Computed values

rev-vdW-DF2 run on vacancy of Te beside a vacancy of Te across the layer in free-standing monolayer 2H-MoTe2 finished: preferred charge state when the Fermi level lies at the middle of the band gap = 0.00 e
PBEsol ΔSCF on r2SCAN+rVV10 geometries run on clean Rh(111), O atom (bonded to C; one of 2 alike) of intact adsorbed CoCp(CO)2, coverage 1.01 per nm² (remark: not checked against measurements; at best metastable, as a reacted form is lower) finished: core-level O 1s binding-energy shift (relative to O bonded to C in gaseous CoCp(CO)2, after adding the adsorbate-free surface's work function) = -2.62 eV
r2SCAN meta-GGA run on amorphous Ga-Zn-O with Ga:Zn = 2:1, O atom (bonded to 2 Ga and 1 Zn; 3.11 Å from the defect) at an O vacancy holding one H (charge -1; as H on metal; the missing O was bonded to 3 Ga; nearest metals Ga at 1.9 Å, Ga at 1.9 Å, Ga at 2.3 Å, Zn at 3.2 Å and Ga at 3.3 Å) (remark: such values missed their lab check; a learned potential made the glass; metals trap two of the electrons, and in HSE06 such forms are almost never as stable as charge +1) finished: nuclear quadrupole coupling constant C_Q of ¹⁷O = 4.77 MHz, electric-field-gradient (EFG) asymmetry η = 0.10
ωB97M-V//ωB97X-D3(BJ) run on gas-phase dissociative ionization e⁻ + Ir(hfac) → Ir⁺ + hfac + 2 e⁻, hfac: hexafluoroacetylacetonato (remark: not checked against measurements; includes a large, rough spin-orbit shift; a ground state's spin is unsure) finished: thermodynamic threshold (T = 0 K) = 12.21 eV
DFT (PBEsol) run on Cu_6 cluster on α-cristobalite SiO2(101) with 4.9 single silanols per nm², lowest form found, unreacted with the surface (remark: the same calculation in r2SCAN+rVV10 missed its lab check; a cluster changed between flat and heaped in this method; the flat form isn't level) finished: energy gain per atom on clustering of isolated adatoms (positive if clustering is favourable) = 1.79 eV, E_f/atom, referenced to the bulk metal = 1.69 eV, cohesive energy per atom of the adsorbed cluster, including its bonding to the surface, vs. free atoms (positive = bound) = 2.39 eV, dissociation energy into adsorbed 4-atom and 2-atom clusters = 2.20 eV, dissociation energy into adsorbed 3-atom and 3-atom clusters = 3.19 eV
RPBE + harmonic transition-state theory on rescaled r2SCAN geometries and vibrations run on Pd (Fm-3m), H migration by the interstitial mechanism, no tunneling (remark: the same calculation in r2SCAN missed its lab check on activation energies; run without spin, though r2SCAN would give the crystal moments) finished: common logarithm of the diffusion constant in m² s⁻¹ at 100 °C = -10.0, common logarithm of the diffusion constant in m² s⁻¹ at 400 °C = -8.7, common logarithm of the diffusion constant in m² s⁻¹ at 800 °C = -8.2, diffusion E_a (local Arrhenius slope, 400 °C) = 0.19 eV, log₁₀[D₀/(m² s⁻¹)] at 400 °C = -7.3
r2SCAN meta-GGA run on wurtzite gallium nitride, nearest-neighbor F_i–As_N pair, charge -1, atom: Ga with 1 F at 1.87 Å, 3 N at 2.00 to 2.02 Å and 1 As at 2.24 Å, 1.9 Å from the defect finished: Ga Bader charge q (ground state) = 1.52 e, change in Ga Bader charge relative to the perfect crystal = -0.09 e
r2SCAN with half a core hole run on a-InGaZnO (In:Ga:Zn = 1:1:2), O atom (of a hydroxyl; neighbours Ga at 1.87 Å (which has 4 O), Zn at 1.93 Å (4 O); H at 1.012 Å; 1.01 Å from the defect) at interstitial H (charge +1; as a hydroxyl; nearest metals Zn at 2.3 Å, Ga at 2.4 Å, Ga at 2.7 Å, Zn at 2.9 Å and Zn at 3.1 Å), 1 eV broadening, energy scale calibrated to ZnO's measured peak (remark: such values missed their lab check; a learned potential made the glass; includes a lasting rearrangement of the glass) finished: oxygen K-edge XAS onset (0.25 Mb cross-section threshold) = 533.89 eV, O K-edge XAS intensity-weighted average energy (IWAE, 528–548 eV) = 540.41 eV, 1st peak energy in O K-XANES (of 2 peaks) = 537.7 eV, E_peak (O K-edge XAS, 2nd of 2 peaks) = 541.6 eV
HSE06 on r2SCAN geometries run on a-InGaZnO (In:Ga:Zn = 4:2:3), In atom (bonded to 5 O; 3.12 Å from the defect) at interstitial H (charge +1; as a hydroxyl; nearest metals Zn at 2.3 Å, In at 2.4 Å, Ga at 2.5 Å, Zn at 2.7 Å and In at 3.0 Å) (remark: such values missed their lab check, which had only other elements; a learned potential made the glass; includes a lasting rearrangement of the glass) finished: C_Q (e²qQ/h) of ¹¹⁵In = 139 MHz
HSE06-D3(BJ)//r2SCAN+rVV10 run on fluorinated (111)-oriented slab of bixbyite In2O3 with 3.4 × 10¹⁴ fluorine atoms per cm², reaction InCl2* + F* + HCl(g) → InCl3* + HF(g) at a top In atom (originally bonded to 3 O and 3 F), 1.78 nm² cell (remark: not checked against measurements; a state may be metastable) finished: reaction energy for uptake of the ligand = -0.49 eV
rev-vdW-DF2//PBE0-D3(BJ) run on the gas-phase reaction Hf(CH3O)(MeCp)2(CH3) → Hf(HCHO)(MeCp)2 + CH4 (remark: not checked against measurements) finished: ΔH_298K of reaction = 92.3 kJ/mol
rev-vdW-DF2 run on reaction H2O* → OH* + H* on Ru/Si-terminated CsCl-type RuSi(110) (remark: not checked against measurements) finished: reaction energy for separately adsorbed reactants and products = -0.19 eV